Simulation summary

[r2SCAN+rVV10] cubic AlP(110)/cubic AlAs(110) interface: ideal work of separation = 2.11 J m⁻², minimum distance across the interface d_min = 2.38 Å, interfacial dipole shift = 0.00969 eV
[r2SCAN+rVV10 with HSE06 band edges] monolayer MoSi2N4 contacted by Cr(100) (remark: this method failed a lab check: a barrier's change between two contacts, against spectra): electron barrier height = -0.00979 eV, hole barrier height = 2.39 eV
[r2SCAN+rVV10] Rh(001)/TiO2(001) (brookite structure) interface (remark: this method failed a lab check: a work of adhesion's change between two substrates): ideal work of separation = 1.68 J m⁻², metal–substrate work of adhesion Wa (not exceeding 2σ_metal) = 1.68 J m⁻², contact angle = 117 °
[r2SCAN+rVV10] CdBr2 on SnS: areal binding energy = 12.1 meV/Å², interlayer spacing = 3.51 Å, dipole-induced potential step at the interface = -0.0949 eV